Calculated properties

When neutral Al on the Ga site in GaAlBN3 (Cmc2_1, no. 36) (pure-element reservoirs, 24-atom supercell) is calculated with PBEsol, the formation enthalpy is -1.8 eV.
When a neutral Al vacancy (12-fold site) in NbCoAl5 (P4/mmm) (28-atom cell, from the pure elements) is calculated with rVV10, the formation enthalpy is 0.9 eV.
When a neutral native N interstitial in Y9Al3N2 (P-3m1, no. 164) (pure-element reservoirs, 28-atom supercell) is calculated with LDA (remark: doubtful: it includes the strain energy of another functional's geometry), the formation enthalpy is -5.2 eV.
When a neutral In monovacancy (5-fold site) in BaAuIn3 (I4mm, no. 107) (pure-element reservoirs, 25-atom supercell) is calculated with PBEsol, the formation enthalpy is 1.4 eV.
When a neutral Se monovacancy in PbSnSSe (P2/m, no. 10) (pure-element reservoirs, 32-atom supercell) is calculated with r²SCAN-L (remark: doubtful: it includes the strain energy of another functional's geometry), the formation enthalpy is 1.5 eV.
When a neutral Cd monovacancy (site 2 of 3) in Pb3Cd3S5Se (P1, no. 1) (pure-element reservoirs, 24-atom supercell) is calculated with PET-MAD-S 1.6 (machine-learned potential), the formation enthalpy is 2.3 eV.
When neutral Pd on the Si site in Mg2Pd3Si (R-3m, no. 166) (pure-element reservoirs, 24-atom supercell) is calculated with PET-MAD-S 1.6 (machine-learned potential), the formation enthalpy is 1.3 eV.
When a neutral C monovacancy in Si5C (P2/m, no. 10) (supercell size: 24 atoms, chemical potential limit: C-rich) is calculated with r2SCAN, the formation enthalpy is 0.4 eV.